DFT results

pristine Cu(111), ordered monolayer of the phosphonic acid C12H27O3P (R-PO(OH)2 → RPO3* + H2, R = dodecyl), coverage 3.64 molecules nm⁻², 1 per surface cell by rev-vdW-DF2 => number of tail bonds in the gauche conformation 0 per cell, average number of bonds anchoring the adsorbate to the surface 5 per molecule, mean bond length between adsorbate O and surface Cu 2.09 Å